{"formula": "pyrochlore calcium pyroantimonate", "xc": "r2SCAN", "density [g/cm³]": 5.23, "energy above competing phases [meV/atom]": 27, "cohesive energy [eV/atom]": 4.98}
{"formula": "AsMoTe2", "sg": "P-3m1, no. 164", "xc": "the study of doping limits (r2SCAN+rVV10, against HSE06's band edges)", "n-type doping limit below the conduction-band bottom [eV]": 0.23}
{"formula": "delafossite CuInO2", "sg": "R-3m", "case": "ion: O, by: vacancy, directions: 1", "xc": "a learned potential (on structures that it relaxed and DFT didn't)", "migration barrier for O by vacancies along the easiest path, by a learned potential [eV]": 0.57}
{"formula": "Al2BaHfOs3PtZr", "sg": "Pmmn, no. 59", "xc": "r2SCAN", "shear modulus [GPa]": 44, "Young's modulus [GPa]": 108}
{"formula": "LiPd2Ga", "sg": "P4/mmm", "xc": "r2SCAN", "formation energy [eV/atom]": -0.7}
{"formula": "(11-26) Ag2As4CaSi6Y7 surface", "sg": "R3m, no. 160", "xc": "r2SCAN", "surface energy [J/m2]": 1.2}
{"formula": "Cs2Ba5S2", "sg": "P-3m1", "xc": "r2SCAN+rVV10", "density [g/cm³]": 3.35, "energy above competing phases [meV/atom]": 63, "cohesive energy [eV/atom]": 3.12, "states at Fermi level [per eV per atom]": 0.63}
{"formula": "YPtSbO6", "sg": "P-31c", "xc": "r2SCAN", "formation energy [eV/atom]": -2.0}
{"formula": "ordered TiTe1.5S0.5", "sg": "Pm, no. 6", "xc": "r2SCAN+rVV10", "volume [Å³/atom]": 26}
{"formula": "Ag3Al2Mg7Te12", "sg": "I-42m, no. 121", "xc": "r2SCAN", "density [g/cm³]": 4.41, "energy above competing phases [meV/atom]": 40, "cohesive energy [eV/atom]": 3.02, "states at Fermi level [per eV per atom]": 0.45}
{"formula": "Ge4MoTi", "sg": "P6_222, no. 180", "xc": "r2SCAN", "density [g/cm³]": 7.83, "energy above competing phases [meV/atom]": 55, "cohesive energy [eV/atom]": 4.54, "states at Fermi level [per eV per atom]": 0.46}
{"formula": "(31-1) Cr4LiN5 surface", "sg": "C2/m, no. 12", "xc": "r2SCAN", "work function [eV]": 4.4}
{"formula": "(001) Ru7Ta6 surface", "sg": "P-1, no. 2", "case": "slab: large", "xc": "learned potential, on a structure that it relaxed and DFT didn't", "adsorption energy of H by a learned potential, on a structure that it relaxed and DFT didn't [eV]": -0.40}
{"formula": "Se4Te2W3", "sg": "Cm, no. 8", "xc": "G0W0 with spin-orbit coupling", "calculated band gap [eV]": 1.1}
{"formula": "AgCuSiSrTe4", "sg": "I-4, no. 82", "xc": "r2SCAN", "net magnetic moment [μB/atom]": 0.0}
{"formula": "(100) NbRe4V3 surface", "sg": "I4/mmm, no. 139", "xc": "r2SCAN", "surface energy [J/m2]": 3.3}
{"formula": "AgBi2O4", "sg": "P4/ncc, no. 130", "xc": "r2SCAN", "net magnetic moment [μB/atom]": 0.0}
{"formula": "Ag3TaTe4", "sg": "P-43m, no. 215", "xc": "r2SCAN", "formation energy [eV/atom]": -0.3}
{"formula": "HfN8Y7", "sg": "Fm-3m, no. 225", "xc": "r2SCAN", "density [g/cm³]": 6.70, "energy above competing phases [meV/atom]": 7, "cohesive energy [eV/atom]": 6.56, "states at Fermi level [per eV per atom]": 0.11}
{"formula": "BiLi3Ni2O6", "sg": "Fddd, no. 70", "xc": "r2SCAN+U", "calculated band gap [eV]": 2.0}
{"formula": "(110) Ru8Si7V surface", "sg": "Pm-3m, no. 221", "case": "slab: large", "xc": "r2SCAN", "adsorption energy of C by r2SCAN [eV]": 1.66, "adsorption energy of O by r2SCAN [eV]": -0.94, "adsorption energy of C less that of O by r2SCAN [eV]": 2.60}
{"formula": "MgMnHfO4", "sg": "P4122", "case": "(110) surface", "xc": "r2SCAN+U", "ionization energy [eV]": 4.8}
{"formula": "Hf7Pt8Sb4Sn4", "sg": "I-4m2, no. 119", "xc": "r2SCAN+rVV10", "bulk modulus [GPa]": 144}
{"formula": "CdO3Ra2", "sg": "Pnma, no. 62", "xc": "r2SCAN+rVV10", "formation energy [eV/atom]": -2.2}
{"formula": "gamma-elemental iron", "xc": "r2SCAN", "largest atomic moment [μB]": 2.94, "magnetisation [T]": 2.71, "size of the spin polarisation at Fermi level [%]": 65, "lead of parallel spins over the best other order [meV per magnetic atom]": 288, "experiment": "ordered moment 0.7 μB (γ, for Fe, neutron diffraction); Fe (fcc, Fm-3m): saturation moment per atom 2.5 μB (film, metastable fcc, epitaxial, high-spin, lattice constant 3.65 A)"}
{"formula": "(111) GaO8Pd6 surface", "sg": "Fm-3m, no. 225", "case": "slab: large", "xc": "the study of adsorption in BEEF-vdW (on RPBE's structures)", "spread of the adsorption energy of OH over BEEF-vdW's ensemble [eV]": 0.16, "spread of the adsorption energy of OOH over BEEF-vdW's ensemble [eV]": 0.41, "spread of the adsorption energy of OH less that of OOH over BEEF-vdW's ensemble [eV]": 0.26}
{"formula": "CsPZn", "sg": "P-6m2, no. 187", "xc": "r2SCAN", "formation energy [eV/atom]": -0.5}
{"formula": "B13C3N12", "sg": "P-3m1", "xc": "r2SCAN", "calculated band gap [eV]": 0.6}
{"formula": "Mn4BAs2", "sg": "I4/mcm", "xc": "r2SCAN", "bulk modulus [GPa]": 46}
{"formula": "AsC3Hf2Ta2", "sg": "P6_3/mmc, no. 194", "case": "rich: C", "xc": "PBEsol", "surface energy of the lowest termination of the easiest face at the C-rich limit [J/m²]": 0.80, "work function of the lowest termination of the easiest face at the C-rich limit [eV]": 5.21}
{"formula": "Cs4MgS3", "sg": "P2_1, no. 4", "xc": "r2SCAN+rVV10", "net magnetic moment [μB/atom]": 0.0}
{"formula": "scheelite-type lead molybdenum oxide", "xc": "HSE06", "calculated least direct gap [eV]": 3.89, "calculated band gap with spin-orbit coupling [eV]": 3.59}